Calculations on the reaction MoO2Br* + H2 → (MoO2Br·H2)* (with its H-H bond parted) on hydroxylated monoclinic ZrO$_{2}$($\bar{1}$11), with 4.5 bridging OH per nm², carrying the product of O-H* + MoO$_{2}$Br$_{2}$ → O-MoO$_{2}$Br* + HBr (simulation cell cross-section 1.33 nm²) with optB88-vdW//r²SCAN+rVV10 (remark: not checked against measurements; a structure isn't fully relaxed) yield a reaction energy from the separated reactants to the adsorbed products of 0.40 eV.
Calculations on MoCl5 adsorbed on a full inhibitor layer of trichloro(propyl)silane (bound by Si(nPr)Cl3 → SiC3H7Cl2* + Cl*; 1.7 per nm²) on clean TiN(100) (simulation cell cross-section 1.78 nm²) with rev-vdW-DF2//r²SCAN+rVV10 (remark: not checked against measurements) yield a non-dissociative adsorption energy (negative if bound) of -2.69 eV.